crystal; system; functional; length of the new Si-O bond in the product [Å]; length of the new O-H bond in the product [Å]
single-silanol-terminated (101) surface of α-cristobalite SiO2 with a hydroxyl density of 4.9 nm⁻²; etch step (*O)3Si(SH) + H2O(g) → (*O)2Si(OH)(SH) + *OH (H2O breaking the Si-O back bond), 1.63 nm² cell; r2SCAN+rVV10; 1.63; 0.98